silver (001) deposited on potassium bromide (001) / r2SCAN+rVV10 with HSE06 band edges / Schottky barrier height for electrons: 2.12 eV; vs observed: Ag on KBr: Schottky barrier for electrons 4.3 eV (single crystal, evaporated Ag contact, photoelectric threshold and Fowler analysis, internal photoemission)
1L WSSe (Se side down)/PtTe interface / r2SCAN+rVV10 / unrelaxed work of separation W_sep: 0.328 J/m² / equilibrium interlayer distance deq: 3.51 Å / WF of the contact: 4.77 eV / vacuum-level shift ΔE_vac upon sheet adsorption: 0.657 eV